DFT results

r2SCAN predicts that a neutral C vacancy in MgSnC2O6 (R-3) (40-atom cell, from the pure elements) has a formation energy of 4.76 eV.
r²SCAN+D3(BJ)-ATM gives a neutral missing N atom (Va_N) (site 1 of 3) in VS2N3Br2 (#2) (32-atom supercell, elemental reference states) a formation energy of -0.42 eV.